First-principles data

Crystal & Case & Functional & Remark & Result \\
\hline
monoclinic HfO2 & P-for-O substitution (P(O)), on the O site with 3 Hf neighbours at a mean 2.08 Å, net spin 1 μB at charge +6 and 0 μB at charge +5, in a metastable form at charge +5 & r²SCAN & it has rearranged away from the named sites; one charge is never the lowest (negative U); an unsure charge correction; one vibration describes it poorly; from an extrapolated curve; such barriers missed their lab check, and real ones can be far lower & non-radiative electron-capture barrier by Marcus theory, starting from charge state +6 0.51 eV \\
Si & substitutional Ni dopant (Ni(Si)), net spin 0 μB at charge 0 and 1 μB at charge -1 & r²SCAN & the spin is unsure; other motions may carry the capture; the carrier changes its orbital on the way; such barriers missed their lab check, and real ones can be far lower & Marcus barrier height for hole trapping at the defect with charge -1 0.29 eV \\